Simulation summary

Y₄As₂Te₃ (space group P-3m1) / r2SCAN+rVV10 / cell volume per atom 30 A^3/atom
KBa4Sr3Bi3Te3 (space group R3) / r2SCAN+rVV10 / incompressibility 29 GPa
Ag₂Au₄Ga₃Al₃O₁₂ (space group C2/m), start: r²SCAN / G0W0@r2SCAN / minimum direct G0W0 band gap (r2SCAN starting point) 2.19 eV / minimum direct gap minus fundamental gap from G0W0 on top of r2SCAN 0.05 eV
europium calcium oxyborate (Ca₄EuO(BO₃)₃) (space group Cm), neutral V_B defect / DFT-r2SCAN / vacancy-induced change in total magnetic moment 1 μ_B